Calculated properties

Q: What does RPBE//rev-vdW-DF2 give for cyclo[C(CH3)CH(O)CHCCH](ads) + O(ads) → cyclo[C(CH3)CCCHCH(O)](ads) + OH(ads) on Ir(100) (remark: not checked against measurements)?
A: The energy of reaction with all species adsorbed separately is -0.12 eV.

Task: estimate the rev-vdW-DF2 result for the band of the rock of CH3 bonded to Ga (the higher in wavenumber of 2 such; one mode per cell) at the reacting site after the step GaMe3 → GaMe2* + Me* on bare Ru(0001) (1.0 nm² cell) (remark: such values missed their lab check in r2SCAN+rVV10; the product may have lower forms).
Answer: harmonic frequency 764 cm-1

Q: What does PBEsol ΔSCF on r2SCAN+rVV10 geometries give for an Al atom (bonded to 3 Cl, and to 3 Cu of the surface) of intact adsorbed Al2Cl6 on clean (111) surface of copper (θ = 1.14 nm⁻²) (remark: not checked against measurements; partly dissociated, with a bond stretched by over 18%; at best metastable, as a reacted form is lower)?
A: The work-function-corrected Al 2p3/2 binding energy shift vs. Al with 4 bonded Cl neighbours in Al2Cl6 vapour (Φ of the adsorbate-free surface added) is -3.45 eV.

Task: estimate the r2SCAN on HSE06 geometries result for Si replacing Al paired with Ga replacing Al (Si_{Al}–Ga_{Al}) in corundum (Al2O3) (charge 0, spin 1/2, about C3 symmetry, nucleus: O with 4 Al at 1.82 to 2.02 Å, 4.17 Å from the atom with the most spin, mean of 3 alike) (remark: this charge is never the stable one).
Answer: spin density integrated over the atom's Voronoi cell 0.005 electrons